Computed values

Q: What does DFT-HSE06 give for GeV₂S₄ (No. 227)?
A: The calculated band-gap energy is 0.15 eV.

Task: estimate the r2SCAN+rVV10 result for ZnGa₂HfS₆ (zinc gallium hafnium sulfide) (No. 5).
Answer: calculated band-gap energy 1.87 eV